Calculated properties

rev-vdW-DF2 predicts that cleavage of hydrogen from surface-bound CH2CH, with C2H2 and H both staying adsorbed, on Al3Ta(110) terminated by aluminum (remark: this method missed its lab check) has an Ea from the adsorbed reactant of 0.97 eV.
RPBE//rev-vdW-DF2 gives Ru(PF3)4 adsorbed on Ru(0001) (remark: the same calculation in rev-vdW-DF2 missed its lab check; some starts fell apart, so it may be short-lived) a formation energy relative to Ru(s), HF(g), PH3(g) and H2(g) of -5.17 eV.
r²SCAN+rVV10 predicts that zincblende Al0.67Sc0.33N with 4.17% of the cations replaced by Ti and 4.17% of the anions by C (0 GPa, Al30Sc16Ti2C2N46 quasirandom supercell, single configuration) has a mean Al charge state from Bader partitioning, positive for electron loss of 2.48 e, a mean Sc charge state from Bader partitioning, positive for electron loss of 1.87 e, a mean Ti charge state from Bader partitioning, positive for electron loss of 1.91 e, a mean N charge state from Bader partitioning, positive for electron loss of -2.24 e and a mean C charge state from Bader partitioning, positive for electron loss of -2.55 e.
PBE0-D3(BJ) gives the gas-phase reaction MoEtCl5 → MoCl5 + Et a bond dissociation energy at 298 K (as an enthalpy) of 43.0 kJ mol⁻¹ and a reaction entropy change at 298 K, 1 bar of 189 J/(mol K).
r²SCAN+rVV10 gives an isolated slab of 6 cation layers cleaved from bulk brookite TiO2 parallel to (100) (indexed with a = 9.2 Å, b = 5.4 Å, c = 5.1 Å, coverage of 3 HF per 28 Å² on each surface) (remark: not checked against measurements; some molecules are loosely bound and turn easily; sensitive to the arrangement of H; the k-mesh can miss a band edge) an electron affinity measured from the bulk EC to the mean of the two surface vacuum levels of 5.25 eV.
r²SCAN gives a free-standing 0.57 nm diameter [111] nanowire of Nb (space group Im-3m) (4 atoms per repeat, 300 K, current along the wire) (remark: not checked against measurements; magnetic here, unlike the bulk, perhaps spuriously) a ballistic Landauer conductance of 3.36 G₀, a ballistic electrical conductance divided by cross-section area of 1.02 ×10¹⁵ S/m², a specific ballistic conductance (G/A) divided by its bulk value of 0.552, a bulk-normalized conductivity (CRTA, same τ as bulk) of 0.467 and a ratio of majority-spin to total ballistic conductance of 69 %.
r²SCAN+rVV10//rev-vdW-DF2 gives the reaction AlBr* → Al* + Br* on Mo(110) (remark: the same calculation in rev-vdW-DF2 missed its lab check; an earlier saddle may be higher; the saddle is mainly another motion than the bond's breaking) an Ea from the adsorbed reactant of 0.10 eV and a transition-state level on the energy profile, with the gas-phase reactant as zero of -3.12 eV.
r²SCAN+rVV10//rev-vdW-DF2 predicts that the W(OH)* + H* → W* + H2O* step on the Si-terminated (112) facet of tetragonal WSi2 (remark: the same calculation in rev-vdW-DF2 missed its lab check; the saddle is only one stage's, and another may be higher; DFT didn't follow the whole path) has an ETS − EIS, with the reactants adsorbed separately as the initial state of 2.63 eV.
ωB97M-V//ωB97X-D3(BJ) predicts that the gas-phase dissociative ionization e⁻ + ZnEt(nPr) → Zn(nPr) + C2H5⁺ + 2 e⁻ (remark: not checked against measurements) has a thermochemical threshold at 0 K of 10.81 eV.
HSE06 on r²SCAN geometries gives a Ga atom (bonded to 5 O; 3.36 Å from the defect) at interstitial H (charge +1; as a hydroxyl; nearest metals Ga at 2.4 Å, Zn at 2.5 Å, Zn at 2.5 Å, Ga at 2.7 Å and Ga at 2.8 Å) in amorphous gallium zinc oxide with an atomic Ga:Zn ratio of 2:1 (remark: such values missed their lab check; a learned potential made the glass) a ⁷¹Ga C_Q of -7.4 MHz.
r²SCAN+rVV10 predicts that Al0.83Sc0.17N (wurtzite), Y content 8.33% of cation sites (0 GPa, Al36Sc8Y4N48 quasirandom supercell, single configuration) has a longitudinal bulk acoustic wave velocity along the c axis, open circuit of 9.08 km s⁻¹.
r²SCAN+rVV10 predicts that HF on GaN(10-10) with OH on all top Ga sites and H on all top N sites, one per site (adsorbed without dissociation, 1.01/nm²) has a deformation energy of the surface of 0.32 eV, a deformation energy of the adsorbate of 0.36 eV, a ΔE_int of the deformed adsorbate and slab of -1.54 eV, a nonlocal vdW term of the adsorption energy of -0.09 eV, a change in zero-point vibrational energy on adsorption of 0.05 eV and a top harmonic vibrational wavenumber of the adsorbate of 1894 1/cm.
r²SCAN+rVV10 predicts that Zr(NEtMe)4 adsorbed on bare Cu(111) (adsorbed without dissociation, 0.67/nm²) (remark: this method missed its lab check) has a ΔE_ads (negative means binding) of -2.05 eV.
DD-RSH-CAM gives oxygen at an interstitial site in B4C (space group Cm, no. 8) a nearest-neighbor O-B distance (charge state 0) of 1.37 Å and a nearest-neighbor O-B distance (charge state -2) of 1.39 Å.
HISS gives a tungsten-on-silicon substitution in 4H-SiC (space group P63mc, no. 186) (Si_k site, net magnetic moment 1 μB when the charge is +1 and 2 μB when it is 0) (remark: this method missed its lab check) a (0/+) defect level above the top of the valence band of 1.89 eV and a (0/+) defect level below the bottom of the conduction band of 1.80 eV. Experimentally, SiC (4H, P63mc) has a defect level below the conduction band of 1.45 eV (for W, deep donor (+/0), approximate optical photoionization threshold, photo-induced absorption threshold).
PBEsol + Boltzmann transport with a constant mean free path predicts that SrTl2 (space group P63/mmc, no. 194) (at the r2SCAN equilibrium geometry) (remark: the same calculation in r2SCAN missed its lab check) has a 295 K Hall concentration (unsigned, from the mean Hall coefficient) of 0.314 ×10²² cm⁻³ and a 295 K Hall mobility per nm of MFP of 5.57 cm²/Vs.
HSE06-D3(BJ)//r²SCAN+rVV10 gives the ligand transfer O* + COCl2 → O-COCl* + Cl*, which hands Cl to a top Zn atom (originally bonded to 3 O) on unmodified (10-10) surface of B4-type (wurtzite) ZnO (surface area of 1.34 nm² per cell) (remark: not checked against measurements) an E_ads before reaction (negative = bound) of -0.78 eV and a reaction energy ΔEr from the isolated reactants to the product of -3.14 eV.
ωB97M-V//ωB97X-D3(BJ) gives gaseous ScCl(NHMe) (name: chloro(methylamido)scandium) (remark: not checked against measurements) an adiabatic electron affinity EA_ad of 1.03 eV.
HSE06 gives an O vacancy (charge +1; the missing O was bonded to 4 Ga; nearest metals Ga at 1.9 Å, Ga at 2.1 Å, Ga at 2.4 Å, Ga at 2.4 Å and Ga at 3.2 Å) in amorphous indium gallium oxide with an atomic In:Ga ratio of 1:5 (remark: not checked against measurements; a learned potential made the glass) an energy with respect to the mean of the two adjacent charge states (positive means this state is never stable) of 0.91 eV.
r²SCAN predicts that Cl substituting for Si at the coincidence interface of tetragonal MoSi2(110) with Ti(0001) (A = 0.71 nm² per solute, coincidence lattice of 4:9 surface meshes, azimuthal rotation 0.1°, Ti strained by 2.8% and 2.5%) (remark: not checked against measurements; an idealized interface, with no sites tried inside the Ti; a lower structure may exist; a lower, rearranged form isn't counted; the conductor would break within itself first) has a free-surface segregation energy from a substitutional site in bulk MoSi2 (negative if bound) (solute on the Ti fracture surface) of -6.40 eV.
HSE06 on r²SCAN geometries predicts that an O atom (bonded to 1 Ga and 2 Zn; 2.78 Å from the defect) at an O vacancy (charge +2; the missing O was bonded to 2 In, 1 Ga and 1 Zn; nearest metals In at 2.4 Å, In at 2.5 Å, Zn at 2.6 Å, Ga at 2.8 Å and Zn at 2.9 Å) in amorphous In-Ga-Zn-O (In:Ga:Zn = 2:1:3) (remark: such values missed their lab check; a learned potential made the glass) has a ¹⁷O C_Q of 4.83 MHz.
HISS gives H interstitial in amorphous In-Zn-O (In:Zn = 1:2) (28 electron-trapping sites sampled, Fermi level at the CBM) (remark: a learned potential made the glass) a percentage of sites with q = +1 as the lowest-energy charge state of 100 %.
PBEsol ΔSCF on r²SCAN+rVV10 geometries predicts that a surface Mg atom (bonded to 5 O; 1.1 Å below the adsorbate-free surface's top heavy atom; one of 3 alike) beside the adsorbed product of the step OH* + EtSH → SEt* + H2O on hydroxylated MgO(111) (13.1 bridging OH/nm²) (adsorbate coverage of 1.09 per nm²) (remark: its lab check passed, but had no case like this; its calibration, in a metal, may not carry over; the product may have lower forms) has an EB(Mg 2p3/2) (adsorbate-free surface E_vac = 0, calibrated to one experimental line) of 51.52 eV.
r²SCAN predicts that the P63mc phase of ZnO incorporating 1.2×10²¹ Y atoms per cm³ in place of 2.78% of its Zn atoms (periodic charge-neutral doping, pristine r2SCAN lattice constants, SOC not included) (remark: not checked against measurements) has a cell volume times rms matrix element of the dopant potential between conduction states separated by 0.60 Å⁻¹ and lying 1.05 eV from the band edge of 29 eV Å³.
r²SCAN gives cleavage along a (01-12) plane decorated with H interstitials in Al2O3 (space group R-3c, no. 167) (α-Al2O3-type structure, 8.2 H atoms/nm² = 2 per 2D primitive cell, no net charge, split between atomic layers 1.35 Å apart to give two O-terminated faces) a rigid-body separation energy E_sep at a crack opening of 0.25 Å of 0.478 J m-2, a rigid-body separation energy E_sep at a crack opening of 0.39 Å of 0.934 J m-2, a rigid-body separation energy E_sep at a crack opening of 0.45 Å of 1.135 J m-2, a rigid-body separation energy E_sep at a crack opening of 0.65 Å of 1.764 J m-2, a rigid-body separation energy E_sep at a crack opening of 0.9 Å of 2.398 J m-2 and a rigid-body separation energy E_sep at a crack opening of 1.4 Å of 3.169 J m-2.
ωB97M-V//PBE0-D3(BJ) gives the gas-phase reaction Ag(NEtMe) → Ag + NEtMe (remark: not checked against measurements) a bond dissociation energy at 298 K (as an enthalpy) of 122.7 kJ mol⁻¹, a Gibbs free energy change of the reaction at 298 K and 1 bar of 84 kJ mol⁻¹, a Gibbs free energy change of the reaction at 500 K and 1 bar of 58 kJ mol⁻¹ and a Gibbs free energy change of the reaction at 700 K and 1 bar of 33 kJ mol⁻¹.
rev-vdW-DF2 gives solid Ag(C8H23Si3)(C11H20N2) (C8H23Si3 has SMILES CC[Si-]([Si](C)(C)C)[Si](C)(C)C, C11H20N2 has SMILES CC(C)(C)n1[c-][n+](C(C)(C)C)cc1) (molecular crystal, space group P-1, 2 formula units per primitive cell) (remark: this method missed its lab check on differences between like compounds; melting and decomposition are ignored; this method overstates metal-organics' vapor pressures, on average over tenfold; a very soft mode may overstate the entropy and pressure; this functional's sublimation energies depend on the pseudopotentials) a decimal logarithm of the saturated vapour pressure in Pa at 25 °C of -7.2, a decimal logarithm of the saturated vapour pressure in Pa at 125 °C of -0.5, a decimal logarithm of the saturated vapour pressure in Pa at 175 °C of 1.8, a decimal logarithm of the saturated vapour pressure in Pa at 225 °C of 3.5 and a solid–vapour equilibrium temperature at 1 Torr of 458 K.
r²SCAN+rVV10 predicts that one Ne atom in a-Nb2O5 (bottleneck geometry for a single cell: centre to nearest atom of the empty glass 2.02 Å, ring composition 5 Nb and 5 O, shortest guest–glass separation Ne···O 2.32 Å) (remark: not checked against measurements; a learned potential made the glass; the top is approximate, as no saddle converged) has a bottleneck energy of the easiest permeation path through the glass, relative to the permeant in vacuum of 1.02 eV, an activation energy for diffusion, from the most stable site to the top of the easiest path through the glass of 1.12 eV and a ZPE correction to the permeation barrier of 0.04 eV.
PBEsol gives In-Ta co-doped Pbcn Hf0.5Zr0.5O2 (12.5 cat.% In, 12.5 cat.% Ta) (0 GPa, Hf12Zr12In4Ta4O64 quasirandom supercell, single configuration) (remark: not checked against measurements) a ΔE relative to the polar Pca2_1 phase of 37.6 meV per formula unit.
CCSD(T)//ωB97X-D3(BJ) gives gaseous ScCl2I (name: dichloroiodoscandium) (remark: not checked against measurements; probably a little low, as the bonds to iodine come out too short) a vertical electron affinity of 1.65 eV and an anion VDE of 2.14 eV.
r²SCAN+rVV10 predicts that a free-standing (010) film of 10 cation layers cut from β (C2/m) Ga2O3 (indexed on a 12.2 × 3.0 × 5.8 Å cell, with 3 × (O replaced by NH) on each face per 69 Å² cell) (remark: not checked against measurements) has a mean metal–ligand bond length of surface NH species attached to 3 metal centres of 2.03 Å, a Bader group charge averaged over surface NH species with 3-fold cation coordination of -1.01 e, a mean metal–ligand bond length of surface NH2 species attached to 2 metal centres of 2.02 Å, a Bader group charge averaged over surface NH2 species with 2-fold cation coordination of -0.45 e, an average surface M–O_2c bond length of 1.83 Å and a Bader partial charge averaged over surface oxygen atoms bridging 2 cations of -1.27 e.
PW6B95-D3(BJ)//ωB97X-D3(BJ) predicts that an intermediate of the gas-phase ligand exchange Nb((CH3)3CN)(N(CH3)2)3 + BH3 → NbH((CH3)3CN)(N(CH3)2)2 + BH2N(CH3)2 (singlet, both breaking and forming bonds present) (remark: not checked against measurements) has a relative enthalpy ΔH at 298 K (isolated reactants taken as zero) of -199.7 kJ mol⁻¹.